Computed values

Crystal & Symmetry & Case & Method & Ionization energy [eV] \\
\hline
PbSnS$_2$ & R-3m & (10-17) slab & r²SCAN+rVV10 & 4.41 \\
β-lithium gallium oxide & - & (010) slab & DFT (r2SCAN) & 6.60 \\